First-principles data

formula  case  functional  remark  Bader charge of O (ground state) [e]  Bader charge of O (with the core hole, counting its charge) [e]  adsorbate's gain of Bader electrons with the core hole (which overstates the charge transfer)
amorphous InGaZnO$_{4}$ with a surface OH density of 6.9 nm⁻²  O atom (bonded to H and C; donating an H bond to O) of intact adsorbed hexafluoroacetylacetone (enol), adsorption density 0.86 nm⁻²  r2SCAN on r2SCAN+rVV10 geometries  one small patch, and a learned potential made the glass; the surface is metastable, as it has a lower form; at best metastable, as a reacted form is lower; a bond of the surface opens  -1.21  -0.74  0.22